First-principles data

compound, space group, system, functional, remark, result
β-gallium sesquioxide, "C2/m, monoclinic", "H interstitial complexed with an O monovacancy, O site surrounded by 3 Ga atoms averaging 1.91 Å away, m_tot(q = +3) = 0 μB, m_tot(q = +2) = 1 μB, q = +3 not in its ground-state configuration", HISS, it has rearranged away from the named sites; one charge is never the lowest (negative U); the pair isn't bound at some charges; such values missed their lab check, vertical photoionization energy (electron release from charge +2) 4.41 eV
Sn_2 cluster on α-cristobalite SiO2(101) with 4.9 single silanols per nm², -, "most favorable adsorption geometry found, cluster unreacted with the surface", rev-vdW-DF2, the same calculation in r2SCAN+rVV10 missed its lab check, binding energy per atom against isolated adatoms (positive if bound) 0.88 eV; energy to detach one atom as an isolated adatom 1.76 eV
"gas-phase electron–GeH2(CO) collision process yielding the GeH(CO)⁺ fragment ion, a neutral H atom and 2 free electrons", -, -, B2GP-PLYP-D3(BJ)//ωB97X-D3(BJ), not checked against measurements, thermochemical threshold energy at 0 K 10.32 eV
low-density a-InGaZnO4 (ρ = 4.75 g/cm³), -, "O atom (neighbours Ga at 1.84 Å (which has 4 O), In at 2.12 Å (5 O), In at 2.12 Å (5 O)), undefected host, quenched structure no. 5", LAK ΔSCF on r²SCAN geometries, not checked against measurements; a learned potential made the glass, core-level O 1s binding-energy shift (relative to its element's mean in the defect-free film) -0.01 eV
elementary step Ru(CH2CHCHCH2)(CO)2* + * → Ru(CO)2* + CH2CHCHCH2* on Ru(0001), -, -, RPBE//rev-vdW-DF2, this method puts whole depositions too far uphill, reaction energy (each species adsorbed separately) 0.14 eV
transition state for formation of SiH3SiCl3 and H2 from SiHCl3 and SiH4 by homogeneous vapor-phase silylation, -, on the singlet surface, ωB97X-D3(BJ), -, magnitude of the imaginary frequency 1425 cm-1; Si-H distance (additional bond between the two reactants) 1.56 Å; Si-H Mayer bond order (additional bond between the two reactants) 0.41; total Hirshfeld charge on the first reactant's atoms -0.11 e
bixbyite diindium trioxide, -, "Co atom occupying an In lattice site, In(S6) site, q = 0", r²SCAN + T-matrix and Boltzmann transport, this method missed its lab check, threshold defect concentration (lowering the lattice thermal conductivity at 300 K by 10%) 2.2e+20 cm⁻³
m-Hf0.5Zr0.5O2 (space group P21/c) with substitutional La at 6.25% and Ti at 3.12% of cation sites plus charge-compensating vacancies at 1.56% of O sites, -, "stress-free, Zr15Hf14La2TiO63 SQS supercell, one configuration", r2SCAN, not checked against measurements, mean optical permittivity 4.71
Mo3Si (trimolybdenum silicide), "Pm-3n, cubic", "isolated 0.46 nm thick (111) slab, 7-layer slab, Si-terminated on both sides", r2SCAN, -, density of states at the Fermi level 0.832 states/(eV atom)
unsupported 6-cation-layer HfO2 (001) slab cleaved from the tetragonal P42/nmc phase, -, "indices in the a, b, c = 3.6, 3.6, 5.2 Å setting, adsorbate-free", r²SCAN on r²SCAN+rVV10 geometries, not checked against measurements, surface energy (mean of both faces) 1.5 J/m2; energy relative to the bulk monoclinic (P21/c) phase 540.4 meV per cation; energy of the crystal that it was cut from relative to the bulk monoclinic (P21/c) phase 147.5 meV per cation; magnitude of the difference between its faces' vacuum levels 0.00 eV
H-terminated Si(100)-(2×1) (one H per dimer atom), -, "etch step (*Si)2(*SiH)SiCl + HF(g) → (*Si)2SiClF + *SiH2 (HF breaking the Si-Si dimer bond), 1.18 nm² slab model", HSE06-D3(BJ)//r²SCAN+rVV10 with a ωB97M-V cluster correction, r2SCAN+rVV10 missed its lab check on barriers, activation barrier (from the adsorbed state) 1.79 eV; transition-state energy (relative to the separated reactants) 1.50 eV; reverse barrier 2.87 eV
amorphous In-Ga-Zn oxide (In:Ga:Zn = 4:2:3), -, "O atom (bonded to 1 Ga and 2 Zn at 1.83 to 2.04 Å), defect-free, quenched sample 5", HSE06 on r²SCAN geometries, such values missed their lab check; a learned potential made the glass, quadrupole coupling C_Q of ¹⁷O -4.48 MHz
adsorbed MoO(CH3) on Mo(110), -, -, RPBE//rev-vdW-DF2, the same calculation in rev-vdW-DF2 missed its lab check, "formation energy (against Mo(s), CH4(g), H2O(g) and H2(g)) 0.28 eV"
amorphous Si3N4 with 4.3 NH2 and 4.3 NH per nm², -, "etch step (*N)3Si(OH) + H2O(g) → (*N)2Si(OH)2 + *NH (H2O breaking the Si-N back bond, with a neighbouring group of the surface as the proton's relay), at the Si that starts bonded to O at 1.65, N at 1.74, N at 1.75 and N at 1.77 Å, whose 1.75 Å bond breaks, 1.16 nm² cell", transition-state theory on HSE06-D3(BJ)//r²SCAN+rVV10, "r2SCAN+rVV10 missed its lab check on barriers; its edge-sharing tetrahedra may be unusually reactive; one patch of a glass that a learned potential made; one site of one small amorphous model; the surface is metastable, as it has a lower form", "log10 of the rate of crossing the barrier in s⁻¹ (from the gas at 1 Torr, per free site, 25 °C) -26.5; log10 of the rate of crossing the barrier in s⁻¹ (from the gas at 1 Torr, per free site, 250 °C) -14.4; log10 of the rate of crossing the barrier in s⁻¹ (from the gas at 1 Torr, per free site, 600 °C) -7.8; log10 of the rate constant of crossing the barrier in s⁻¹ (from the adsorbed state, 25 °C) -24.2; log10 of the rate constant of crossing the barrier in s⁻¹ (from the adsorbed state, 250 °C) -8.5; log10 of the rate constant of crossing the barrier in s⁻¹ (from the adsorbed state, 600 °C) -0.2"
clean RuAl(110) surface, -, "Ru atom (bonded to 6 C, and to 2 Al and 2 Ru of the surface) of intact adsorbed (2,4-dimethylpentadienyl)(ethylcyclopentadienyl)ruthenium, areal coverage of 1.00 per square nanometer", r²SCAN+rVV10, "partly dissociated, with a bond stretched by over 18%", height above the adsorbate-free surface's top heavy atom 2.1 Å
clean TiN(100) surface, -, "bis(cyclopentadienyl)dihydridomolybdenum adsorbed, slab cell with a surface area of 1.16 nm²", r²SCAN+rVV10, crowded by its periodic images; the adsorbed molecule has a nearly broken bond, shortest distance from the molecule's Mo to the surface's N 2.15 Å; shortest distance from the molecule's C to the surface's Ti 2.34 Å; shortest distance from the molecule's H to the surface's Ti 1.98 Å; elongation of the molecule's most stretched Mo-C bond on adsorption 103 %; net Bader charge of the adsorbed molecule -0.88 e
non-crystalline Ga-Zn oxide of metal composition Ga:Zn = 2:1, -, "Ga atom (bonded to 4 O; 3.68 Å from the defect) at interstitial H (charge -1; as a hydroxyl; nearest metals Zn at 2.6 Å, Zn at 2.6 Å, Zn at 2.6 Å, Zn at 2.7 Å and Zn at 2.7 Å)", r2SCAN, "not checked against measurements; a learned potential made the glass; metals trap two of the electrons, and in HSE06 such forms are almost never as stable as charge +1; includes a lasting rearrangement of the glass; without the cell's charged background, about 0.2 eV higher per unit of positive charge; with the core hole its sign may differ", initial-state Ga 1s binding-energy shift (relative to its element's mean in the defect-free film) -0.25 eV; initial-state Ga 1s binding-energy shift (relative to the same atom without the defect) 0.00 eV
N2O* dissociation to N2* + O* at the (0001) surface of cobalt, -, -, rev-vdW-DF2, -, N-O distance in the transition state (breaking bond) 1.44 Å; magnitude of the transition state's imaginary frequency (rigid slab) 29 cm-1; net Bader charge on the adsorbate in the transition state -1.23 e; zero-point correction to the forward barrier -0.01 eV
"wurtzite ZnO doped with La (4.17% of cation sites), charge-compensated by cation vacancies (2.08% of cation sites)", -, "stress-free, Zn45La2O48 SQS supercell, one configuration", r2SCAN, not checked against measurements, static permittivity perpendicular to c (at fixed strain) 10.68; static permittivity along c (at fixed strain) 10.94
clean NiAl(110) surface, -, "C atom (bonded to 3 H and N; one of 8 alike) of intact adsorbed Zr(NMe2)4, areal coverage of 1.08 per square nanometer", PBEsol ΔSCF on r²SCAN+rVV10 geometries, not checked against measurements, "core-level C 1s binding-energy shift (relative to C bonded to 3 H and N in gaseous Zr(NMe2)4, after adding the adsorbate-free surface's work function) -0.82 eV"
P in place of one Si atom in the top plane of the Ni/Si-terminated NiSi(010) surface, -, axes b < a < c, rev-vdW-DF2, "run without spin, though it may be magnetic", height of P above the clean surface's top atoms 0.08 Å; displacement of P from the lattice site 0.09 Å; distance from P to the nearest Ni 2.21 Å; distance from P to the nearest Si 2.63 Å; Bader charge of P -0.26 e; largest displacement of a host atom 0.07 Å
A-type lanthanum sesquioxide, -, "O monovacancy, O site surrounded by 4 La atoms averaging 2.39 Å away, m_tot(q = -1) = 1 μB, m_tot(q = -2) = 2 μB, q = -1 not in its ground-state configuration", DD-r²SCAN, one charge is never the lowest (negative U); the spin is unsure; such values missed their lab check, vertical photoionization energy (electron release from charge -2) 1.59 eV
Cu self-diffusion along the Σ7 (111) twist grain boundary in fcc Cu, -, -, r2SCAN, this method missed its lab check, formation energy of the Cu vacancy 0.76 eV; formation energy of the Cu self-interstitial 2.38 eV
clean W(110) surface, -, "reaction ZrCl4 → ZrCl3* + Cl* at a full inhibitor layer of (dimethylamino)trimethylsilane (bound by SiMe3(NMe2) → SiC5H14N* + ½ H2; 2.0 per nm²), less one molecule per cell,, 1.48 nm² slab cell, gas phase at 10 Pa", transition-state theory on optB88-vdW//r²SCAN+rVV10, "not checked against measurements; the product can fall back, so it assumes a further step that takes 1 s; with estimated vibrations", "log10 of the net rate per site in s⁻¹, ignoring competing reactions (150 °C) -4.3; log10 of the net rate per site in s⁻¹, ignoring competing reactions (250 °C) -3.5; log10 of the net rate per site in s⁻¹, ignoring competing reactions (350 °C) -2.9"